Calculated properties

[ωB97M-V/C-PCM//B3LYP-D4] the aqueous oxidation of the Ge-Ge bond of GeH3-GeH3 (a cluster model of germanium) by H2SO5, 3 further explicit waters, etchant at 1 mol/L, its parts already together, one-step oxidation (remark: this method missed its lab check): ΔG of the reactant complex vs. separated reactants (25 °C) = 40.3 kJ/mol, free energy of the product complex with respect to the isolated reactants at 25 °C = -333.8 kJ/mol
[ωB97M-V/SMD//B3LYP-D4] HF₂⁻ attack, with NH₄⁺ present, on the B-O bond of the BSG cluster BF₂-OSi(OH)₃ in water, 3 additional explicit water molecules, 1 M preassociated etchant, associative pathway (remark: this method missed its lab check): ΔG of the reactant complex vs. separated reactants (25 °C) = 9.4 kJ/mol, G(first intermediate, adduct) − G(separated reactants) at 25 °C = -61.7 kJ/mol, free energy of the hydrogen-transfer transition state TS2 with respect to the isolated reactants at 25 °C = -1.8 kJ/mol, ΔG of the second intermediate vs. separated reactants (adduct, 25 °C) = -26.8 kJ/mol, free energy of the product complex with respect to the isolated reactants at 25 °C = -77.3 kJ/mol
[ωB97M-V/C-PCM//B3LYP-D4] breaking of the In–As bond in the InAs model compound In(OH)₂(H₂O)-AsH₂ by ethanoic acid under aqueous conditions, plus 3 explicit H2O, etchant conc. 1 M, route beginning with attachment of the incoming group to the metal (remark: this method missed its lab check; includes the metal's uptake of water; the metal may hold too few waters): ΔG of the reactant complex vs. separated reactants (25 °C) = -30.0 kJ/mol, free energy of the In–O bond-forming transition state TS1 relative to the isolated reactants at 25 °C = -20.7 kJ/mol, ΔG‡ for In-As bond cleavage via TS3 measured from the separated reactants at 25 °C = 4.2 kJ/mol
[ωB97M-V/SMD//B3LYP-D4] Ge-Ge bond cleavage in GeH(OH)₂-GeH₃ (a cluster model of germanium) by NH₂O⁻ in aqueous solution, plus 3 explicit H2O, etchant conc. 1 M, proceeding associatively (remark: this method missed its lab check): ΔG of the reactant complex vs. separated reactants (25 °C) = 2.8 kJ/mol, G(first intermediate, adduct) − G(separated reactants) at 25 °C = 5.9 kJ/mol, G(TS2) − G(separated reactants) for the Ge–Ge bond-breaking step at 25 °C = 65.8 kJ/mol, relative Gibbs energy ΔG of INT2 (bond cleaved, incoming group bound to the central atom, 25 °C, separated reactants as zero) = 46.8 kJ/mol, Gibbs free energy of TS3 (H transfer) relative to the separated reactants at 25 °C = 69.6 kJ/mol, free energy of the product complex with respect to the isolated reactants at 25 °C = -0.8 kJ/mol
[r2SCAN-D4/SMD//B3LYP-D4] reaction of SiHF₂-SiH₃ (a silicon cluster model) with H₃O⁺ in water that hydrolyzes the Si–Si bond, plus 3 explicit H2O, etchant conc. 1 M, proceeding associatively (remark: this method missed its lab check; probably too high, as the hydronium must stay beside the bond): ΔG of the reactant complex vs. separated reactants (25 °C) = 34.3 kJ/mol, activation free energy ΔG‡ from the isolated reactants to TS1 at 25 °C (H transfer with formation of the Si-O bond) = 105.9 kJ/mol, ΔG_IM relative to the sum of the isolated reactants (adduct intermediate, T = 25 °C) = 66.3 kJ/mol, Gibbs free energy of TS2 (Si–Si cleavage and H transfer) relative to the separated reactants at 25 °C = 139.9 kJ/mol, free energy of the product complex with respect to the isolated reactants at 25 °C = -73.7 kJ/mol
[DLPNO-CCSD(T)/CBS//B3LYP-D4 plus ωB97M-V/SMD solvation] the aqueous cleavage of the Si-N bond of SiF3-N(CH3)2 (a cluster model of SiCN) by water, 3 further explicit waters, in pure water, associative path (remark: this method missed its lab check): ΔG of the reactant complex vs. separated reactants (25 °C) = 24.0 kJ/mol, free energy of the Si–O bond-forming transition state TS1 relative to the isolated reactants at 25 °C = 43.8 kJ/mol, G(first intermediate, adduct) − G(separated reactants) at 25 °C = 32.0 kJ/mol, ΔG of the second intermediate vs. separated reactants (adduct, 25 °C) = 40.4 kJ/mol, Gibbs free energy change for forming the third intermediate (adduct) from the isolated reactants at 25 °C = -56.2 kJ/mol, Gibbs energy of TS4 with respect to the separated reactants at 25 °C, step with Si-N bond scission and 2 H transfers = -10.1 kJ/mol
[LC-ωPBE-D3(BJ)/SMD//B3LYP-D4] NH₃-assisted Si-Ge hydrolysis step in aqueous etching of SiGe (modeled by the SiH₂(OH)-GeH₃ cluster), plus 3 explicit H2O, etchant conc. 1 M, proceeding associatively (remark: this method missed its lab check): ΔG of the reactant complex vs. separated reactants (25 °C) = 17.4 kJ/mol, activation free energy ΔG‡ from the isolated reactants to TS1 at 25 °C (H transfer with formation of the Si-O bond) = 45.2 kJ/mol, G(first intermediate, adduct) − G(separated reactants) at 25 °C = 37.9 kJ/mol, ΔG‡(TS2) with respect to the separated reactants for Si–Ge bond scission at 25 °C = 59.1 kJ/mol, relative Gibbs energy ΔG of INT2 (bond cleaved, incoming group bound to the central atom, 25 °C, separated reactants as zero) = 23.6 kJ/mol, Gibbs free energy of TS3 (H transfer) relative to the separated reactants at 25 °C = 31.6 kJ/mol
[PBE0-D3(BJ)/SMD//B3LYP-D4] aqueous cleavage of the Si-P bond of SiH2(OH)-PH2 (a cluster model of phosphorus-doped silicon) by HF2⁻ with NH4⁺, 3 additional explicit water molecules, 1 M preassociated etchant, associative pathway (remark: this method missed its lab check): ΔG of the reactant complex vs. separated reactants (25 °C) = 16.6 kJ/mol, ΔG(separated reactants → TS1) for Si-F formation with 2 H transfers at 25 °C = 53.6 kJ/mol, ΔG_IM relative to the sum of the isolated reactants (adduct intermediate, T = 25 °C) = 37.6 kJ/mol, G_rel of the second TS (Si–P bond rupture with 2 H transfers, 25 °C, isolated reactants = 0) = 47.7 kJ/mol, free energy of the product complex with respect to the isolated reactants at 25 °C = -58.7 kJ/mol
[PBE0-D3(BJ)/SMD//B3LYP-D4] aqueous In(NH₂)₂(NH₃)-NHIn(NH₂)₂(NH₃) + HCl reaction (In–N cleavage, InN cluster model), 3 additional explicit water molecules, 1 M preassociated etchant, incoming ligand binds to the metal first (remark: this method missed its lab check; includes the metal's uptake of water; the metal may hold too few waters; forms with a further bridge, which can be much lower, were left out): ΔG of the reactant complex vs. separated reactants (25 °C) = -275.6 kJ/mol, free energy of the In–Cl bond-forming transition state TS1 relative to the isolated reactants at 25 °C = -250.4 kJ/mol, Gibbs free energy change from the separated reactants to the bond-intact intermediate bearing a new non-water ligand on the metal center at 25 °C = -257.2 kJ/mol, ΔG‡(TS2) with respect to the separated reactants for In–N bond scission at 25 °C = -206.9 kJ/mol, free energy of the product complex with respect to the isolated reactants at 25 °C = -237.7 kJ/mol
[r2SCAN-D4/SMD//B3LYP-D4] the aqueous oxidation of the Si-H bond of Si(OSiH3)2(SiH3)-H (a cluster model of silicon's native oxide) by H2O2 with NH3, 3 further explicit waters, etchant at 1 mol/L, its parts already together, multistep oxidation (remark: this method missed its lab check): ΔG of the reactant complex vs. separated reactants (25 °C) = 31.5 kJ/mol, activation free energy ΔG‡ from the isolated reactants to TS1 at 25 °C (H transfer with formation of the Si-O bond) = 31.8 kJ/mol, ΔG_IM relative to the sum of the isolated reactants (adduct intermediate, T = 25 °C) = 15.7 kJ/mol, ΔG(TS2) vs. separated reactants (O–H formation, Si–H and O–O scission, H transfer, 25 °C) = 23.1 kJ/mol, free energy of the product complex with respect to the isolated reactants at 25 °C = -438.5 kJ/mol
[r2SCAN-D4/SMD//B3LYP-D4] Si cluster model Si(SiH₃)₂(OH)-H undergoing Si-H oxidation by aqueous ClO⁻, with 3 extra water molecules treated explicitly, 1 mol L⁻¹ etchant, oxidation via a multistep mechanism (remark: this method missed its lab check): ΔG of the reactant complex vs. separated reactants (25 °C) = 12.0 kJ/mol, free energy of the Si–O bond-forming transition state TS1 relative to the isolated reactants at 25 °C = 32.4 kJ/mol, ΔG_IM relative to the sum of the isolated reactants (adduct intermediate, T = 25 °C) = 22.4 kJ/mol, ΔG of TS2 relative to the separated reactants (H–O formation, Si–H and O–Cl cleavage, 25 °C) = 28.5 kJ/mol, free energy of the product complex with respect to the isolated reactants at 25 °C = -403.5 kJ/mol
[LC-ωPBE-D3(BJ)/SMD//B3LYP-D4] aqueous cleavage of the Ge-O bond of GeH(GeH3)2-OH (a cluster model of germanium) by water, 3 additional explicit water molecules, pure water, associative mechanism (remark: this method missed its lab check): ΔG of the reactant complex vs. separated reactants (25 °C) = 10.8 kJ/mol, ΔG_IM relative to the sum of the isolated reactants (adduct intermediate, T = 25 °C) = 100.9 kJ/mol, free energy of the product complex with respect to the isolated reactants at 25 °C = 9.4 kJ/mol
[LC-ωPBE-D3(BJ)/SMD//B3LYP-D4] aqueous cleavage of the Ge-O bond of Ge(GeH3)(OH)2-OGeH3 (a cluster model of germanium's native oxide) by H2O2 (keeping its O-O bond), plus 3 explicit H2O, etchant conc. 1 M, proceeding associatively (remark: this method missed its lab check): ΔG of the reactant complex vs. separated reactants (25 °C) = 20.6 kJ/mol, G(first intermediate, adduct) − G(separated reactants) at 25 °C = 86.9 kJ/mol, ΔG of the second intermediate vs. separated reactants (adduct, 25 °C) = 53.2 kJ/mol, free energy of the product complex with respect to the isolated reactants at 25 °C = 36.6 kJ/mol
[ωB97M-V/C-PCM//B3LYP-D4] aqueous cleavage of the Si-O bond of Si(OH)3-OPO(OH)2 (a cluster model of phosphosilicate glass) by F⁻ with NH4⁺, 3 additional explicit water molecules, 1 M preassociated etchant, associative pathway (remark: this method missed its lab check): ΔG of the reactant complex vs. separated reactants (25 °C) = -27.2 kJ/mol, free energy of the Si–F bond-forming transition state TS1 relative to the isolated reactants at 25 °C = 5.6 kJ/mol, ΔG_IM relative to the sum of the isolated reactants (adduct intermediate, T = 25 °C) = -44.5 kJ/mol, ΔG‡(TS2) with respect to the separated reactants for Si–O bond scission at 25 °C = -26.6 kJ/mol, free energy of the product complex with respect to the isolated reactants at 25 °C = -47.6 kJ/mol
[ωB97M-V/C-PCM//B3LYP-D4] H₂SO₄-promoted Si–N hydrolysis of the silicon nitride model cluster Si(NHSiH₃)₂(OH)-NHSiH₃ in water, 3 additional explicit water molecules, 1 M preassociated etchant, associative pathway (remark: this method missed its lab check): ΔG of the reactant complex vs. separated reactants (25 °C) = 1.9 kJ/mol
[PBE0-D3(BJ)/SMD//B3LYP-D4] the aqueous cleavage of the Si-C bond of Si(OH)3-CH2F (a cluster model of a low-k film, as made or after a plasma) by F⁻, 3 further explicit waters, etchant at 1 mol/L, associative path (remark: this method missed its lab check): ΔG of the reactant complex vs. separated reactants (25 °C) = 3.6 kJ/mol, free energy of the Si–F bond-forming transition state TS1 relative to the isolated reactants at 25 °C = 35.4 kJ/mol, ΔG_IM relative to the sum of the isolated reactants (adduct intermediate, T = 25 °C) = 26.0 kJ/mol, free energy of the second transition state (Si–C bond breaking and hydrogen transfer) relative to the isolated reactants at 25 °C = 134.2 kJ/mol, free energy of the product complex with respect to the isolated reactants at 25 °C = -74.8 kJ/mol
[LC-ωPBE-D3(BJ)/SMD//B3LYP-D4] aqueous cleavage of the Ga-O bond of Ga(OH)2(H2O)-OZn(OH)(H2O)2 (a cluster model of an oxide of In, Ga, Zn or Sn, such as IGZO or ITO) by oxalic acid, plus 3 explicit H2O, etchant conc. 1 M, route beginning with attachment of the incoming group to the metal (remark: this method missed its lab check; includes the metal's uptake of water; the metal may hold too few waters; forms with a further bridge, which can be much lower, were left out): ΔG of the reactant complex vs. separated reactants (25 °C) = -54.5 kJ/mol, free energy of the Ga–O bond-forming transition state TS1 relative to the isolated reactants at 25 °C = -19.1 kJ/mol, G(INT2) − G(separated reactants) at 25 °C (bond intact, new non-aqua ligand on the metal) = -76.9 kJ/mol, ΔG(isolated reactants → TS3) at 25 °C with Ga-O bond breaking and H transfer in TS3 = -21.1 kJ/mol, free energy of the product complex with respect to the isolated reactants at 25 °C = -57.5 kJ/mol
[LC-ωPBE-D3(BJ)/SMD//B3LYP-D4] aqueous cleavage of the Si-N bond of Si(OSi(OH)3)(OH)2-NHSiH3 (a cluster model of nitride with silica on it) by H3PO4 with H3O⁺, 3 additional explicit water molecules, 1 M preassociated etchant, associative pathway (remark: this method missed its lab check): ΔG of the reactant complex vs. separated reactants (25 °C) = 13.5 kJ/mol, free energy of the Si–O bond-forming transition state TS1 relative to the isolated reactants at 25 °C = 26.9 kJ/mol, ΔG_IM relative to the sum of the isolated reactants (adduct intermediate, T = 25 °C) = -2.0 kJ/mol, ΔG‡(TS2) with respect to the separated reactants for Si–N bond scission at 25 °C = 13.2 kJ/mol, free energy of the product complex with respect to the isolated reactants at 25 °C = -47.0 kJ/mol
[ωB97M-V/SMD//B3LYP-D4] reaction in water of the H₂F₃⁻ anion with the silicon nitride model compound Si(OH)₂F-NHSiH₃ to break the Si–N bond, plus 3 explicit H2O, etchant conc. 1 M, proceeding associatively (remark: this method missed its lab check): ΔG of the reactant complex vs. separated reactants (25 °C) = 3.2 kJ/mol, activation free energy ΔG‡ from the isolated reactants to TS1 at 25 °C (H transfer with formation of the Si-F bond) = 41.4 kJ/mol, ΔG_IM relative to the sum of the isolated reactants (adduct intermediate, T = 25 °C) = -14.3 kJ/mol, ΔG‡(TS2) with respect to the separated reactants for Si–N bond scission at 25 °C = -10.1 kJ/mol, free energy of the product complex with respect to the isolated reactants at 25 °C = -41.5 kJ/mol
[PBE0-D3(BJ)/SMD//B3LYP-D4] the aqueous cleavage of the Ge-O bond of Ge(GeH3)2(OH)-OGeH3 (a cluster model of germanium's native oxide) by OH⁻, 3 further explicit waters, etchant at 1 mol/L, associative path (remark: this method missed its lab check): ΔG of the reactant complex vs. separated reactants (25 °C) = 10.3 kJ/mol, activation free energy ΔG‡ from the isolated reactants to TS1 at 25 °C (H transfer with formation of the Ge-O bond) = 42.3 kJ/mol, ΔG_IM relative to the sum of the isolated reactants (adduct intermediate, T = 25 °C) = 31.7 kJ/mol, ΔG‡(TS2) with respect to the separated reactants for Ge–O bond scission at 25 °C = 35.7 kJ/mol, free energy of the product complex with respect to the isolated reactants at 25 °C = 10.4 kJ/mol
[r2SCAN-D4/SMD//B3LYP-D4] splitting of the silicon–chlorine bond of Si(SiH₃)₃–Cl (a cluster mimicking silicon etched with a halogen) by HF₂⁻ in water, no further explicit waters, etchant at 1 mol/L, associative path (remark: this method missed its lab check; with so few waters the separated reactants lie too high, so the etchant seems too reactive): ΔG of the reactant complex vs. separated reactants (25 °C) = 24.4 kJ/mol, ΔG_IM relative to the sum of the isolated reactants (adduct intermediate, T = 25 °C) = -14.0 kJ/mol, free energy of the product complex with respect to the isolated reactants at 25 °C = -30.2 kJ/mol
[PBE0-D3(BJ)/SMD//B3LYP-D4] Si-C bond cleavage of the SiF₃-CH₂NH₂ cluster by the OH⁻ anion in aqueous solution (pristine or plasma-exposed low-k film model), plus 3 explicit H2O, etchant conc. 1 M, proceeding associatively (remark: this method missed its lab check): ΔG of the reactant complex vs. separated reactants (25 °C) = 30.7 kJ/mol, activation free energy ΔG‡ from the isolated reactants to TS1 at 25 °C (H transfer with formation of the Si-O bond) = 42.4 kJ/mol, G(first intermediate, adduct) − G(separated reactants) at 25 °C = -59.7 kJ/mol, ΔG‡ of TS2 (Si–O bond making with H transfer, 25 °C) measured from the separated reactants = -12.0 kJ/mol, ΔG of the second intermediate vs. separated reactants (adduct, 25 °C) = -41.4 kJ/mol, ΔG of TS3 relative to separated reactants (Si–C bond breaking, H transfer, 25 °C) = 56.3 kJ/mol
[ωB97M-V/SMD//B3LYP-D4] aqueous Hf(OH)₃-OHf(OH)₃ + H₃PO₄ reaction (Hf–O cleavage, HfO₂ cluster model), no additional explicit H2O molecules, 1 mol/L etchant, path in which the incoming group first binds to the metal (remark: this method missed its lab check; includes the metal's uptake of water; the metal may hold too few waters; forms with a further bridge, which can be much lower, were left out): ΔG of the reactant complex vs. separated reactants (25 °C) = -19.4 kJ/mol, Gibbs free energy at 25 °C of intermediate Int1 (after the metal binds a new ligand other than water, before bond cleavage) referenced to the infinitely separated reactants = -29.4 kJ/mol, G(INT2) − G(separated reactants) at 25 °C (bond intact, new non-aqua ligand on the metal) = -79.9 kJ/mol, IM3 free energy (ΔG) measured from the separate reactants at 25 °C with a new group other than water attached to the metal before bond cleavage = -58.1 kJ/mol, Gibbs energy of the Hf–O bond-forming transition state TS4 referenced to infinitely separated reactants at 25 °C = -44.4 kJ/mol, Gibbs energy of I4 with respect to the separated reactants at 25 °C, intact-bond species with a new non-water group on the metal = -86.9 kJ/mol
[ωB97M-V/C-PCM//B3LYP-D4] OH⁻ attack on the Si-O bond of the cluster Si(OH)₃-OC₂H₅ representing deposited SiO₂, aqueous phase, plus 3 explicit H2O, etchant conc. 1 M, proceeding associatively (remark: this method missed its lab check): ΔG of the reactant complex vs. separated reactants (25 °C) = -12.0 kJ/mol, free energy of the Si–O bond-forming transition state TS1 relative to the isolated reactants at 25 °C = 35.1 kJ/mol, ΔG_IM relative to the sum of the isolated reactants (adduct intermediate, T = 25 °C) = 12.8 kJ/mol, ΔG‡(TS2) with respect to the separated reactants for Si–O bond scission at 25 °C = 36.7 kJ/mol, free energy of the product complex with respect to the isolated reactants at 25 °C = -11.9 kJ/mol
[PBE0-D3(BJ)/SMD//B3LYP-D4] aqueous Si(OH)₂F-OSi(OH)₃ + H₃PO₄ reaction (Si–O cleavage, SiO₂ cluster model), no further explicit waters, etchant at 1 mol/L, associative path (remark: this method missed its lab check): ΔG of the reactant complex vs. separated reactants (25 °C) = -5.6 kJ/mol, free energy of the Si–O bond-forming transition state TS1 relative to the isolated reactants at 25 °C = 26.1 kJ/mol, G(first intermediate, adduct) − G(separated reactants) at 25 °C = 18.8 kJ/mol, free energy of the hydrogen-transfer transition state TS2 with respect to the isolated reactants at 25 °C = 56.0 kJ/mol, ΔG of the second intermediate vs. separated reactants (adduct, 25 °C) = 53.5 kJ/mol, ΔG‡ for Si-O bond cleavage via TS3 measured from the separated reactants at 25 °C = 56.2 kJ/mol
[ωB97M-V/C-PCM//B3LYP-D4] aqueous oxidation of the Si-Si bond of Si(OH)-Si at a corner of a ten-atom cage cut from silicon and capped with H, as on a (111) face (a cluster model of silicon) by peracetic acid with HF, multi-step oxidation pathway, 3 extra explicit waters, 1 mol L⁻¹ pre-associated etchant (remark: this method missed its lab check): ΔG of the reactant complex vs. separated reactants (25 °C) = 16.2 kJ/mol, ΔG(separated reactants → TS1) for Si-O formation with 2 H transfers at 25 °C = 88.2 kJ/mol, ΔG_IM relative to the sum of the isolated reactants (adduct intermediate, T = 25 °C) = 75.3 kJ/mol, Gibbs free energy change from the free reactants to the second transition state (Si–O bond forms as the Si–Si and O–O bonds break) at 25 °C = 93.1 kJ/mol, free energy of the product complex with respect to the isolated reactants at 25 °C = -484.8 kJ/mol
[LC-ωPBE-D3(BJ)/SMD//B3LYP-D4] the aqueous cleavage of the Si-Ge bond of Si(GeH3)(OH)2-GeH3 (a cluster model of SiGe) by HF2⁻, 2 further explicit waters, etchant at 1 mol/L, associative path (remark: this method missed its lab check): ΔG of the reactant complex vs. separated reactants (25 °C) = 17.9 kJ/mol, free energy of the Si–F bond-forming transition state TS1 relative to the isolated reactants at 25 °C = 52.7 kJ/mol, G(first intermediate, adduct) − G(separated reactants) at 25 °C = 35.5 kJ/mol, ΔG‡(TS2) with respect to the separated reactants for Si–Ge bond scission at 25 °C = 58.9 kJ/mol, relative Gibbs energy ΔG of INT2 (bond cleaved, incoming group bound to the central atom, 25 °C, separated reactants as zero) = 37.3 kJ/mol, TS3 Gibbs energy vs. free reactants (3 H transfers, 25 °C) = 40.6 kJ/mol
[ωB97M-V/SMD//B3LYP-D4] aqueous oxidation of the Si-H bond of Si(SiH₃)(OH)₂-H (a cluster model of silicon) by H₂O₂ with HF, multi-step oxidation pathway, 3 extra explicit waters, 1 mol L⁻¹ pre-associated etchant (remark: this method missed its lab check): ΔG of the reactant complex vs. separated reactants (25 °C) = 16.2 kJ/mol, ΔG(separated reactants → TS1) for Si-O formation with 2 H transfers at 25 °C = 68.3 kJ/mol, ΔG_IM relative to the sum of the isolated reactants (adduct intermediate, T = 25 °C) = 63.1 kJ/mol, free energy of the product complex with respect to the isolated reactants at 25 °C = -462.7 kJ/mol
[ωB97M-V/SMD//B3LYP-D4] splitting of the silicon–chlorine bond of Si(SiH₃)₃–Cl (a cluster mimicking silicon etched with a halogen) by OH⁻ in water, cluster-continuum, 1 added explicit waters, etchant at 1 M, direct pathway without adduct intermediate (remark: this method missed its lab check; with so few waters the separated reactants lie too high, so the etchant seems too reactive): ΔG of the reactant complex vs. separated reactants (25 °C) = 28.1 kJ/mol, free energy of the product complex with respect to the isolated reactants at 25 °C = -103.2 kJ/mol
[PBE0-D3(BJ)/SMD//B3LYP-D4] HF-mediated Si–N bond breaking with H₃O⁺ participation in the Si(OH)₃-N(SiH₃)₂ cluster model of SiN_x in aqueous media, 3 additional explicit water molecules, 1 M preassociated etchant, associative pathway (remark: this method missed its lab check): ΔG of the reactant complex vs. separated reactants (25 °C) = 13.2 kJ/mol
[ωB97M-V/SMD//B3LYP-D4] aqueous MoO₂(OH)-OMoO₂OH + H₂SO₄ reaction (Mo–O cleavage, MoO₃ cluster model), 3 additional explicit water molecules, 1 M preassociated etchant, incoming ligand binds to the metal first (remark: this method missed its lab check; includes the metal's uptake of water; the metal may hold too few waters; forms with a further bridge, which can be much lower, were left out): ΔG of the reactant complex vs. separated reactants (25 °C) = -5.9 kJ/mol, free energy of the Mo–O bond-forming transition state TS1 relative to the isolated reactants at 25 °C = 11.3 kJ/mol, Gibbs free energy at 25 °C of intermediate Int1 (after the metal binds a new ligand other than water, before bond cleavage) referenced to the infinitely separated reactants = -10.3 kJ/mol, free energy of the hydrogen-transfer transition state TS2 with respect to the isolated reactants at 25 °C = 16.3 kJ/mol, G(INT2) − G(separated reactants) at 25 °C (bond intact, new non-aqua ligand on the metal) = 13.6 kJ/mol, ΔG‡ for Mo-O bond cleavage via TS3 measured from the separated reactants at 25 °C = 29.3 kJ/mol
[r2SCAN-D4/SMD//B3LYP-D4] aqueous-phase H₃PO₄ attack cleaving the Hf–N linkage of the HfF₃-NH₂ cluster representing an oxidized hafnium nitride surface, plus 3 explicit H2O, etchant conc. 1 M, route beginning with attachment of the incoming group to the metal (remark: this method missed its lab check; includes the metal's uptake of water; the metal may hold too few waters): ΔG of the reactant complex vs. separated reactants (25 °C) = -162.6 kJ/mol, free energy of the Hf–O bond-forming transition state TS1 relative to the isolated reactants at 25 °C = -136.3 kJ/mol, Gibbs free energy change from the separated reactants to the bond-intact intermediate bearing a new non-water ligand on the metal center at 25 °C = -191.7 kJ/mol, ΔG‡(TS2) with respect to the separated reactants for Hf–N bond scission at 25 °C = -142.2 kJ/mol, free energy of the product complex with respect to the isolated reactants at 25 °C = -214.9 kJ/mol